First-principles data

At the r2SCAN level, the CaMgGeO4(100) surface [Pnma, No. 62] shows a VBM depth below vacuum of 4.06 eV.
At the r2SCAN+rVV10 level, the AcAlO3(211) surface [Pm-3m, No. 221] shows a VBM depth below vacuum of 6.22 eV.
According to r2SCAN+rVV10, the (100) surface of Cu2HgSnSe2S2 [C2] has a VBM depth below vacuum of 5.07 eV.
At the r2SCAN+rVV10 level, the (102) surface of MgZn3Se4 [I-42m] shows a VBM depth below vacuum of 6.11 eV.
According to r2SCAN, the (116) surface of CaSb2S2F4 [I4/mmm] has a VBM depth below vacuum of 5.01 eV.
According to r2SCAN, the CaY2Ge4O12(021) surface [Cmme, No. 67] has a VBM depth below vacuum of 6.42 eV.
According to r2SCAN, the Li2BaSiS4(100) surface [I-42m, No. 121] has a VBM depth below vacuum of 6.28 eV.
According to r2SCAN+U, the BaSr2V2O8(01-15) surface [R-3m, No. 166] has a VBM depth below vacuum of 6.70 eV.